r2SCAN + SOC run on W3MoSe4S4 (space group P3m1) (remark: The undoped crystal's own electrons and holes change the coefficient by 10 μV/K or more up to 10¹⁹ per cm³ at 900 K, and the second set's often at heavier doping and lower temperature too. Those values hang on the gap, and on giving electrons and holes the same relaxation time. r2SCAN usually makes a gap too narrow. HSE06 gives these bands a gap of 0.95 eV) finished: c-axis electrical conductivity per relaxation time σ/τ of the undoped material at 600 K = 0.00013 ×10¹⁸ per Ω m s, c-axis electrical conductivity per relaxation time σ/τ of the undoped material at 900 K = 0.0053 ×10¹⁸ per Ω m s
r2SCAN + SOC run on In5S5Br (space group Pmn21) finished: undoped conductivity σ divided by scattering time τ at 600 K = 1.4e-05 ×10¹⁸ per Ω m s
r2SCAN + SOC run on Cd5Te4Se (space group P3m1) (remark: The undoped crystal's own electrons and holes change the coefficient by 10 μV/K or more up to 10¹⁹ per cm³ at 900 K, and the second set's often at heavier doping and lower temperature too. Those values hang on the gap, and on giving electrons and holes the same relaxation time. r2SCAN usually makes a gap too narrow. HSE06 gives these bands a gap of 0.89 eV) finished: c-axis electrical conductivity per relaxation time σ/τ of the undoped material at 300 K = 9.3e-06 ×10¹⁸ per Ω m s, c-axis electrical conductivity per relaxation time σ/τ of the undoped material at 600 K = 0.0039 ×10¹⁸ per Ω m s, c-axis electrical conductivity per relaxation time σ/τ of the undoped material at 900 K = 0.031 ×10¹⁸ per Ω m s
r2SCAN + SOC run on zinc(II) oxide (space group P3m1, trigonal) (remark: The undoped crystal's own electrons and holes change the coefficient by 10 μV/K or more up to 10¹⁸ per cm³ at 900 K, and the second set's often at heavier doping and lower temperature too. Those values hang on the gap, and on giving electrons and holes the same relaxation time. r2SCAN usually makes a gap too narrow. HSE06 gives these bands a gap of 2.44 eV) finished: undoped conductivity σ divided by scattering time τ at 600 K = 0.00010 ×10¹⁸ per Ω m s
r2SCAN + SOC run on MgZn4Se5 (space group P3m1, trigonal) finished: intrinsic σ/τ along the a axis at 900 K = 3.5e-05 ×10¹⁸ per Ω m s, c-axis electrical conductivity per relaxation time σ/τ of the undoped material at 900 K = 2.3e-05 ×10¹⁸ per Ω m s
HSE06 + SOC run on Cu3AsO4 (space group I-42m, tetragonal) finished: intrinsic σ/τ along the a axis at 300 K = 0.0020 ×10¹⁸ per Ω m s, intrinsic σ/τ along the a axis at 600 K = 0.29 ×10¹⁸ per Ω m s, intrinsic σ/τ along the a axis at 900 K = 1.7 ×10¹⁸ per Ω m s, c-axis electrical conductivity per relaxation time σ/τ of the undoped material at 300 K = 0.0016 ×10¹⁸ per Ω m s, c-axis electrical conductivity per relaxation time σ/τ of the undoped material at 600 K = 0.24 ×10¹⁸ per Ω m s, c-axis electrical conductivity per relaxation time σ/τ of the undoped material at 900 K = 1.5 ×10¹⁸ per Ω m s